{"formula": "rhombohedral In4GaP2As3", "sg": "R3m", "xc": "PBE", "length of lattice vector a [angstrom]": 4.249, "cell parameter along the c axis [angstrom]": 52.11, "density [g/cm³]": 4.988, "mean distance to the closest neighbouring atom [angstrom]": 2.561}